Cu on La's site in hexagonal La2O3 (space group P-3m1) (charge +1, spin 1/2, about C1 symmetry, nucleus: La with 7 O at 2.33 to 2.81 Å, 2.81 Å from the atom with the most spin) was studied in PBEsol on HSE06 geometries (remark: a lower, rearranged state exists; the isotropic part lacks core polarization), where its isotropic ¹³⁹La hyperfine coupling a equals -12.2 MHz and its axial ¹³⁹La hyperfine coupling b (A∥ = a + 2b) equals -0.86 MHz.